PBEsol run on MgCdZnSe3 (P63mc), (10-10) surface, 7.2 Å film finished: E_vac − E_VBM = 5.7 eV
HSE06 run on Al1 As6 In5 (P31m, no. 157), (10-10) surface, 6.4-Å-thick slab finished: E_vac − E_VBM = 5.6 eV
HSE06 run on Hg1 Pb2 S3 (C2/m, no. 12), (100) surface, 12.0-Å-thick slab finished: E_vac − E_VBM = 5.0 eV
PBEsol run on F6 Mo1 Zn1, two-dimensional structure finished: E_vac − E_VBM = 5.9 eV
r2SCAN+rVV10 run on Al1 Ba1 H1 Sn1 (P3m1, no. 156), (11-20) surface, 9.1-Å-thick slab finished: E_vac − E_VBM = 4.0 eV
r2SCAN run on YHOSe (P21/m), (010) surface, 5.9 Å film finished: E_vac − E_VBM = 4.9 eV
HSE06 run on Cd1 Hg1 Mg2 Te4 (P3m1, no. 156), (11-20) surface, 4.6-Å-thick slab finished: E_vac − E_VBM = 6.1 eV
HSE06+D3(BJ) run on AsP (C2/m), sheet, 2 layers finished: E_vac − E_VBM = 5.6 eV